Calculated properties

Formula; Symmetry; Functional; Formation energy [eV per atom]
LiHC2O2; No. 14; r²SCAN+rVV10; -1.10
Ca2BiInO6; No. 146; r²SCAN; -2.15